Simulation summary

InGa2Al2Sb5 in R3m by MACE-MPA-0+D3(BJ) (machine-learned potential) -> lowest Γ-point phonon frequency excluding acoustic modes (imaginary reported as negative) 29.42 cm⁻¹
Al5GaN6 in P31m by PBEsol -> lowest Γ-point phonon frequency excluding acoustic modes (imaginary reported as negative) 200.8 cm⁻¹, ε_∞ (isotropic average) 4.748, n_∞ (orientational average) 2.179, Δn (n_e − n_o) 0.048
TaNbCN in R-3m by PET-OMAD-S (machine-learned potential) -> lowest Γ-point phonon frequency excluding acoustic modes (imaginary reported as negative) 91.73 cm⁻¹
GeSi4C in P3m1 by PET-OMat-S (machine-learned potential) -> lowest Γ-point phonon frequency excluding acoustic modes (imaginary reported as negative) 85.56 cm⁻¹
TiMoN₂ in P-6m2 by PBE -> lowest Γ-point phonon frequency excluding acoustic modes (imaginary reported as negative) 234.1 cm⁻¹
TiSi₃C₄ in P3m1 by PET-OMAD-S+D3(BJ) (machine-learned potential) -> lowest Γ-point phonon frequency excluding acoustic modes (imaginary reported as negative) 121.0 cm⁻¹
NaNbSeS in P-6m2 by PET-MAD-S 1.6 (machine-learned potential) -> lowest Γ-point phonon frequency excluding acoustic modes (imaginary reported as negative) 47.48 cm⁻¹
Rb3PtO2 in P42/mnm by SevenNet-0+D3(BJ) (machine-learned potential) -> lowest Γ-point phonon frequency excluding acoustic modes (imaginary reported as negative) -59.31 cm⁻¹